Simulation summary

Sn3SiGe2 [Imm2, #44] | DFT-r2SCAN (remark: doubtful) | mean density of states in a window of roughly ±0.2 eV centred on EF: 0.052 states/eV per atom
WReO6 [P4/mmm] | DFT-PBEsol | mean density of states in a window of roughly ±0.2 eV centred on EF: 0.161 states/eV per atom